the intermediate in the aqueous cleavage of the Ga-O bond of Ga(OH)2(H2O)-OSn(OH)3 (a cluster model of an oxide of In, Ga, Zn or Sn, such as IGZO or ITO) by H3PO4, 3 further explicit waters, etchant at 1 mol/L, a path on which the metal first binds the new group; at this point: with the bond whole and a new group other than water on the metal
functional: ωB97M-V/SMD//B3LYP-D4
Ga-O WBO (bond to leaving group): 0.47
IAO atomic charge at the Ga centre: 1.35 e
IAO partial charge of the leaving oxygen atom: -0.82 e

the reaction cyclo[CH(SiI3)CHCHCHCH]* → cyclo[CH(SiI2)CHCHCHCH]* + I* on Si-terminated tetragonal MoSi2(112)
functional: optB88-vdW//rev-vdW-DF2
remark: not checked against measurements; the surface itself rearranges
ΔE_rxn (species adsorbed separately): -1.26 eV

cobalt metal (P63/mmc), cleavage through a sheet of Ge on Co sites in the (0001) plane, 4.78 Ge atoms/nm² (1 per 4 primitive surface cells), charge-neutral supercell, cleaved between atomic layers 1.98 Å apart
functional: DFT-PBEsol
cleavage stress σ at an opening of 0.25 Å (unrelaxed): 25.9 GPa
cleavage stress σ at an opening of 0.45 Å (unrelaxed): 31.6 GPa
cleavage stress σ at an opening of 0.51 Å (unrelaxed): 31.9 GPa
cleavage stress σ at an opening of 0.65 Å (unrelaxed): 30.9 GPa
cleavage stress σ at an opening of 0.9 Å (unrelaxed): 25.9 GPa
cleavage stress σ at an opening of 1.4 Å (unrelaxed): 15.0 GPa

indium gallium zinc oxide (P2/m), interstitial nitrogen (N_i), ordered cations, spin moment of 0 μB in the +3 charge state and 1 μB in the +2 charge state
functional: HISS
remark: an unsure charge correction; such values missed their lab check
PL FWHM (0 K, electron capture, initial charge +3): 0.58 eV

the gas-phase abstraction TiI4 + SiH3 → TiI3 + SiH3I
functional: ωB97X-D3(BJ)
charge on Ti in the first product from Hirshfeld population analysis: 0.28 e
interatomic distance R(Si-I) of the newly created bond in the second product: 2.42 angstrom
BO_Mayer(Si–I) of the new bond in product 2: 1.14
Hirshfeld atomic charge of Si in the second reaction product: 0.28 e

the reaction Ru(tmm)(CO)3* → Ru(CH2C(CH)CH2)(CO)3* + H* on Ru/Si-terminated CsCl-type RuSi(110), tmm: trimethylenemethane
functional: rev-vdW-DF2
remark: this method missed its lab check; the barrier may be too low, as DFT didn't follow the whole path
activation energy from the adsorbed reactant: 0.90 eV
transition-state energy referenced to the vapour-phase reactant: 0.43 eV

α-cristobalite SiO2(101) with 4.9 × 10¹⁴ F atoms per cm², ligand transfer F* + HI → I* + HF, which hands I to a top Si atom (originally bonded to 3 O and 1 F), A = 1.63 nm² per surface cell
functional: transition-state theory on RPBE//r²SCAN+rVV10
remark: r2SCAN+rVV10 missed its lab check on barriers
log10 r (r in s⁻¹ per free site) from the gas phase at 1 Torr, 150 °C: -21.9
log10 r (r in s⁻¹ per free site) from the gas phase at 1 Torr, 250 °C: -17.2
log10 r (r in s⁻¹ per free site) from the gas phase at 1 Torr, 350 °C: -14.0

O-vacancy defect in a-In-Ga-Zn-O of metal composition In:Ga:Zn = 1:2:1 (atomic), average over sites
functional: DD-PBE0
remark: a learned potential made the glass; not checked against measurements; in r2SCAN it would probably ionise first at most sites; a larger cell would probably lower r2SCAN's barrier at some sites
minimum one-hop energy barrier for vacancy migration, charge 0: 1.88 eV

nitrided SiO2/4H-SiC(11-20), Si atom (bonded to 1 O at 1.63 Å, 1 N at 1.76 Å and 2 C at 1.86 to 1.89 Å; 1.9 Å from the defect's centre; 0.7 Å into the 4H-SiC from the interface) at a C dangling bond (backed by three Si) (charge 0; spin moment 1 μB; 0.8 Å into the 4H-SiC from the interface) in a stack
functional: r²SCAN ΔSCF on HSE06 geometries
remark: atoms' shifts narrowly missed their lab check; one small model of the interface; the mean of any spin-split line; the frozen core made Si's shifts 12% too large in test molecules
Si 2p XPS peak shift toward higher binding energy relative to the mean line inside defect-free 4H-SiC: 1.00 eV

an isolated pair of neutral Ga and Rb atoms, lowest electronic state found, relative to the separate atoms
functional: scalar-relativistic ωB97M-V
remark: not checked against measurements
pair interaction energy at an interatomic distance of 0.6 Å: 1045.6 eV
pair interaction energy at an interatomic distance of 0.7 Å: 579.6 eV
pair interaction energy at an interatomic distance of 0.8 Å: 337.8 eV
pair interaction energy at an interatomic distance of 0.9 Å: 209.1 eV
pair interaction energy at an interatomic distance of 1 Å: 135.6 eV
pair interaction energy at an interatomic distance of 1.1 Å: 90.60 eV

gas-phase dissociative electron attachment e⁻ + CH2=CMeCOOMe → CH3OC(O)CCH2 + CH3⁻, parent molecule: methyl methacrylate
functional: ωB97M-V//ωB97X-D3(BJ)
remark: not checked against measurements
reaction threshold energy from thermochemistry at 0 K: 4.31 eV

diamond cubic elemental silicon, aluminum-gold pair (Al_Si–Au_Si), charge -1, spin 1/2, about Cs symmetry, nucleus: Al with 3 Si at 2.43 to 2.44 Å and 1 Au at 2.53 Å, part of the defect, 3.77 Å from the atom with the most spin
functional: DFT-HSE06
e²qQ/h of ²⁷Al: 16.4 MHz
nuclear quadrupole coupling asymmetry η: 0.06
atomic spin population (Voronoi partitioning): 0.011 electrons
PAW-sphere s spin population of the atom: -0.001 electrons
d contribution to the site's PAW-sphere spin magnetisation: 0.003 electrons

V_O near the a-HfO2/1L-WSe2 interface, 2.0 Å into the amorphous HfO2 from interface 1, total charge +1, reaction: H in the O vacancy → the vacancy + H on a nearby anion
functional: HSE06+D3(BJ) + transition-state theory with a kT/h prefactor
remark: one path at one site in one model; not checked against measurements
decadic logarithm of the forward rate constant in 1/s, corrected for zero-point energy, at 125 °C: -21.1
decadic logarithm of the forward rate constant in 1/s, corrected for zero-point energy, at 400 °C: -7.0
log10 k_−1 (k_−1 in s⁻¹, reverse step, ZPE-corrected) at 125 °C: 9.0
log10 k_−1 (k_−1 in s⁻¹, reverse step, ZPE-corrected) at 400 °C: 10.8

Ru(0001) (clean surface), reaction Ru(EtCp)(dmpd) → C14H19Ru* + H* (by C-H scission; Ru(EtCp)(dmpd) = (2,4-dimethylpentadienyl)(ethylcyclopentadienyl)ruthenium) at a full inhibitor layer of acetic acid (bound by AcOH → C2H3O2* + ½ H2; 7.6 per nm²), less one molecule per cell,, 10 Pa gas pressure, 1.57 nm² cell
functional: transition-state theory on rev-vdW-DF2//r²SCAN+rVV10
remark: not checked against measurements; a product has no bond to the surface, and might desorb; assumes that the H is carried off; with estimated vibrations
log10(net TOF / s⁻¹) at 150 °C, without competing reactions: -15.8
log10(net TOF / s⁻¹) at 250 °C, without competing reactions: -13.0
log10(net TOF / s⁻¹) at 350 °C, without competing reactions: -11.0

monoclinic hafnium(IV) oxide (P21/c), carbon substituting for oxygen (C_O), at the O site with 3 Hf neighbors (average distance 2.08 Å), spin moment 0 μB in the +6 charge state and 1 μB in the +5 charge state
functional: DD-r²SCAN
remark: it has rearranged away from the named sites; one charge is never the lowest (negative U); an unsure charge correction; such values missed their lab check
E(q = +6, Req of q = +5) − E(q = +6, Req of q = +6): 2.27 eV
SHR in charge state +6, from the geometry of charge state +5: 54
effective phonon energy ħΩ in charge state +6, along the +6/+5 configuration coordinate: 39 meV
E(q = +5, Req of q = +6) − E(q = +5, Req of q = +5): 1.79 eV
SHR in charge state +5, from the geometry of charge state +6: 39
effective phonon energy ħΩ in charge state +5, along the +6/+5 configuration coordinate: 42 meV

wurtzite gallium mononitride, molybdenum substituting for gallium (Mo_Ga), total magnetization (μB): 1 for q = +2, 2 for q = +1
functional: DFT-HSE06
remark: such values missed their lab check
PL FWHM (0 K, electron capture, initial charge +2): 0.47 eV
spectral width of the emission at T = 0 K (h⁺ capture, initial q = +1): 0.47 eV

[Ba(C2H3O2)(H2O)7]+ in water, distorted dodecahedral, singlet, ligand bound by 1 carboxyl O; ligand, in any protonation state: acetate
functional: B3LYP-D4/C-PCM with no outer waters
highest vibrational wavenumber in the harmonic approximation: 3850 cm⁻¹

wurtzite ZnO(0001) with a bridging hydroxyl coverage of 5.6 OH/nm², reaction O-H* + InEt3 → O-InEt2* + C2H6 (first ligand exchange), lateral cell area of 1.08 nm²
functional: transition-state theory on r²SCAN+rVV10
remark: this method missed its lab check on barriers; the polar slab has an unscreened field
log10 of the rate constant in s⁻¹ from an intermediate at 100 °C: 3.7
log10 of the rate constant in s⁻¹ from an intermediate at 200 °C: 5.6
log10 of the rate constant in s⁻¹ from an intermediate at 300 °C: 6.8
log10 of the rate constant in s⁻¹ from an intermediate at 400 °C: 7.6

amorphous Si3N4 slab bearing 4.3 NH2 and 4.3 NH per square nanometer of surface, etch step (*N)3SiF + HCl(g) → (*N)2SiClF + *NH (HCl breaking the Si-N back bond), attack on the 1.74 Å bond of the Si with pre-reaction bonds to F (1.61 Å) and N (1.74, 1.74, 1.75 Å), in a cell of 1.16 nm²
functional: r²SCAN+rVV10
remark: its edge-sharing tetrahedra may be unusually reactive; one patch of a glass that a learned potential made; one site of one small amorphous model; the surface is metastable, as it has a lower form
r(Si–Cl) (newly formed bond, product): 2.05 angstrom
r(N–H) (newly formed bond, product): 1.02 angstrom

gas-phase reaction SnH2Et2 → SnH2Et + Et
functional: CCSD(T)//PBE0-D3(BJ)
BDE at 298 K: 273.9 kJ/mol

gas-phase DEA pathway of MoO(NH2)2 with MoO(NH2)⁻ as the ionic fragment and NH2 as the neutral fragment
functional: B2GP-PLYP-D3(BJ)//ωB97X-D3(BJ)
remark: not checked against measurements; a ground state's spin is unsure; spin-contaminated
reaction threshold energy from thermochemistry at 0 K: 2.91 eV

β-gallium sesquioxide (C2/m), hafnium substituting for gallium (Hf_Ga), octahedral Ga site, +1 charge state
functional: DFT-r2SCAN
radial distance R of the 2 nearest O atoms from Hf: 2.01 angstrom
Hf–O stretching force constant for the 2 nearest O neighbors: 11.6 eV/Å²
distance between Hf and its 3rd closest O neighbor: 2.02 angstrom
k_stretch(Hf–O) for the 3rd nearest O: 10.3 eV/Å²
Hf–O distance (4th nearest O atom): 2.10 angstrom
bond-stretching force constant k between Hf and its 4th closest O atom: 6.1 eV/Å²

gaseous HfCp, name: (cyclopentadienyl)hafnium
functional: binary-encounter-Bethe (BEB) theory on Hartree-Fock orbitals with an ωB97M-V threshold
remark: not checked against measurements; its ionization threshold is unsure; Hartree-Fock's electronic state may differ from DFT's
total electron impact ionisation cross-section at 8 eV: 1.28 Å²
total electron impact ionisation cross-section at 10 eV: 2.80 Å²
total electron impact ionisation cross-section at 12 eV: 4.52 Å²
total electron impact ionisation cross-section at 15 eV: 6.51 Å²
total electron impact ionisation cross-section at 20 eV: 9.67 Å²
total electron impact ionisation cross-section at 30 eV: 13.7 Å²

splitting of a free WF5 molecule into neutral WF4 and F fragments
functional: r²SCAN-D4//ωB97X-D3(BJ)
remark: not checked against measurements
dissociation energy at 0 K: 4.88 eV